Calculated properties

Formula; Space group; System; Theory; Result
TaNbAsP; Pc; (010) surface, 14.5 Å film; r2SCAN meta-GGA; "mean NN distance 2.524 Å; slab thickness d between the centres of the outermost atoms 13.61 Å; shortest interatomic contact 2.391 Å"
chromium sulfur bromide (CrSBr); Pmmn, orthorhombic; two-dimensional structure, N = 2 layers; rSCAN; CBM depth below vacuum 5.6 eV
HZO (HfZrO₄); P2₁/m, monoclinic; v_O⁰ defect (site 4 of 4), 24-site supercell, all Δμ = 0 relative to the elemental phases; DFT (PBEsol); defect formation enthalpy ΔH_f 6.1 eV
L11 NiCu; R3̄m, rhombohedral; -; DFT (PBEsol); average band velocity magnitude at E_F 3.555 10⁵ m/s